the product complex of the gas-phase ligand exchange MoF6 + In(CH3)3 → Mo(CH3)F5 + In(CH3)2F, singlet by ωB97M-V//ωB97X-D3(BJ) (remark: not checked against measurements) -> enthalpy at 298 K relative to the separated reactants -134.0 kJ/mol
4H-SiC(0001) slab with one OH adsorbed on every first-layer Si atom, band of the rock of CH3 bonded to N (mixed with the antisymmetric N-C stretch of CH3 bonded to N; the lower in wavenumber of 2 such; 9 modes per cell) at the reacting site after the step O-H* + Hf(NMe2)4 → O-Hf(NMe2)3* + HNMe2, cell covering 1.0 square nanometres by rev-vdW-DF2 (remark: not checked against measurements; an idealized termination; the product may have lower forms) -> infrared intensity (per cell, field normal to the surface) 27 km/mol
O-precovered Ru(0001) (0.25 ML, hcp sites, 2×2), C atom (bonded to H, 2 C and Ru; one of 5 alike) of intact adsorbed (benzene)(1,3-cyclohexadiene)ruthenium, surface concentration Γ = 0.99 nm⁻² by r2SCAN+rVV10 (remark: partly dissociated, with a bond stretched by over 18%; at best metastable, as a reacted form is lower) -> bond length C-H 1.09 Å, shortest bond length C-C 1.42 Å, longest bond length C-C 1.43 Å, bond length C-Ru 2.13 Å, height above the adsorbate-free surface's top heavy atom 2.3 Å
elementary step Rh(acac)(CO)2* → Rh(CH3C(O)CHC(CH2)O)(CO)2* + H* on Zn-precovered Rh(111) (15.9 Zn/nm²), 1.57 nm² cell, acac: acetylacetonate by harmonic transition-state theory on RPBE//rev-vdW-DF2 (remark: may be too fast, as any rise to the separated fragments isn't counted; the reactant is unbound in this method, so this means little) -> log10 of the forward rate constant in s⁻¹ (200 °C) -8.2, log10 of the forward rate constant in s⁻¹ (300 °C) -4.7, log10 of the forward rate constant in s⁻¹ (400 °C) -2.2